Simulation summary

optB88-vdW predicts that LuScCCl2 (space group P2/m) has a volume of 19 Å³ per atom.

DFT-r2SCAN predicts that NiHfN2 (space group I41/amd) (remark: not the ground state; doubtful) has a density of states within about 0.2 eV of the Fermi level of 0.444 states/eV per atom.